Simulation summary

Crystal; Space group; Method; Real part ε_1 of the complex permittivity for 633 nm light; Dielectric loss factor ε″ at 633 nm wavelength
SnTi3B; P6_3/mmc; DFT (r2SCAN); 3.3; 14
La3Ru2Sn7; Cmmm; DFT (r2SCAN); 3.7; 18
SnCuBaSb; Cmcm; r2SCAN+rVV10; -3.0; 14
RhPdPtCu; P4mm; DFT (r2SCAN); -18; 24
GaZn3O4; I-42m; DFT (r2SCAN); -0.59; 0.26
ZnY6Te3Se2; C2/m; r2SCAN+rVV10; 1.9; 7.3
Mg4La; Immm; DFT (r2SCAN); -18; 18
MgPt2Ga; I4/mmm; DFT (r2SCAN); -5.0; 11
CuPt3Mg2; Cmmm; DFT (r2SCAN); -5.3; 16
In2Ca2SrGe; Cmcm; DFT (r2SCAN); 3.7; 20
Ga3MnBa; Pm-3m; DFT (r2SCAN); 6.8; 17
Zn5AuPd; P4/mmm; DFT (r2SCAN); -17; 12
TiNbPd; P4/nmm; DFT (r2SCAN); -2.5; 27
RhSrSi; P4/nmm; r2SCAN+rVV10; -4.0; 10
IrNiY2; P2_1/m; DFT (r2SCAN); -2.5; 26
Mg4Cu2In5; P2/m; DFT (r2SCAN); -31; 17